First-principles data

CaYAl2Si2 (P-6m2) was studied in linear response in r2SCAN, where its electron-phonon mass enhancement parameter λ equals 0.54.

ThNb<sub>2</sub>Si<sub>2</sub>C (P4/mmm) was studied in linear response in PBEsol, where its electron-phonon mass enhancement parameter λ equals 0.45.

the bismuth palladium sulfide BiPdS (P2<sub>1</sub>3) was studied in linear response in PBEsol, where its electron-phonon mass enhancement parameter λ equals 0.41.

Within linear response in PBEsol, the copper antimonide CuSb<sub>3</sub> (R-3m) is found to have an electron-phonon mass enhancement parameter λ of 0.80.